[a collision-limit estimate on ωB97M(2)//PBE0-D3(BJ)] gas-phase reaction TaCl5 → TaCl4 + Cl (remark: not checked against measurements): log10 of the upper limit to the high-pressure-limit rate constant (s⁻¹) at 200 °C = -21.2, log10 of the upper limit to the high-pressure-limit rate constant (s⁻¹) at 300 °C = -14.5, log10 of the upper limit to the high-pressure-limit rate constant (s⁻¹) at 400 °C = -9.8
[a collision-limit estimate on r2SCAN-D4//PBE0-D3(BJ)] the gas-phase reaction BiH2Me → BiH2 + Me (remark: not checked against measurements): log10 of the upper limit to the high-pressure-limit rate constant (s⁻¹) at 200 °C = -3.0, log10 of the upper limit to the high-pressure-limit rate constant (s⁻¹) at 300 °C = 0.6, log10 of the upper limit to the high-pressure-limit rate constant (s⁻¹) at 400 °C = 3.1
[a collision-limit estimate on ωB97M-V//PBE0-D3(BJ)] gas-phase reaction Cr(CO)5(thf) → Cr(CO)5 + THF, thf: tetrahydrofuran (remark: not checked against measurements): log10 of the upper limit to the high-pressure-limit rate constant (s⁻¹) at 200 °C = 8.0, log10 of the upper limit to the high-pressure-limit rate constant (s⁻¹) at 300 °C = 9.8, log10 of the upper limit to the high-pressure-limit rate constant (s⁻¹) at 400 °C = 11.2
[a collision-limit estimate on r2SCAN-D4//PBE0-D3(BJ)] gas-phase reaction BiH2(NEtMe) → BiH2 + NEtMe (remark: not checked against measurements): log10 of the upper limit to the high-pressure-limit rate constant (s⁻¹) at 200 °C = 3.1, log10 of the upper limit to the high-pressure-limit rate constant (s⁻¹) at 300 °C = 5.7, log10 of the upper limit to the high-pressure-limit rate constant (s⁻¹) at 400 °C = 7.6
[a collision-limit estimate on r2SCAN-D4//PBE0-D3(BJ)] the gas-phase reaction ZrF(NMe2)3 → Zr(NMe2)3 + F (remark: not checked against measurements): log10 of the upper limit to the high-pressure-limit rate constant (s⁻¹) at 200 °C = -55.2, log10 of the upper limit to the high-pressure-limit rate constant (s⁻¹) at 300 °C = -42.6, log10 of the upper limit to the high-pressure-limit rate constant (s⁻¹) at 400 °C = -33.8
[a collision-limit estimate on r2SCAN-D4//PBE0-D3(BJ)] gas-phase reaction Ti(C5Me5)(OiPr)3 → Ti(C5Me5)(OiPr)2 + OiPr (remark: not checked against measurements): log10 of the upper limit to the high-pressure-limit rate constant (s⁻¹) at 200 °C = -20.6, log10 of the upper limit to the high-pressure-limit rate constant (s⁻¹) at 300 °C = -13.3, log10 of the upper limit to the high-pressure-limit rate constant (s⁻¹) at 400 °C = -8.2
[a collision-limit estimate on PBE0-D3(BJ)] gas-phase reaction Cr(PF3)5 → Cr(PF3)4 + PF3 (remark: not checked against measurements): log10 of the upper limit to the high-pressure-limit rate constant (s⁻¹) at 200 °C = -1.0, log10 of the upper limit to the high-pressure-limit rate constant (s⁻¹) at 300 °C = 2.4, log10 of the upper limit to the high-pressure-limit rate constant (s⁻¹) at 400 °C = 4.7
[a collision-limit estimate on r2SCAN-D4//PBE0-D3(BJ)] the gas-phase reaction Ga(iPrCp) → Ga + iPrCp (remark: not checked against measurements): log10 of the upper limit to the high-pressure-limit rate constant (s⁻¹) at 200 °C = -20.0, log10 of the upper limit to the high-pressure-limit rate constant (s⁻¹) at 300 °C = -13.5, log10 of the upper limit to the high-pressure-limit rate constant (s⁻¹) at 400 °C = -9.0